Simulation summary

Nb$_2$MoSi$_2$ (No. 127)
functional: PET-OMat-S (machine-learned potential)
volume: 16 Å³ per atom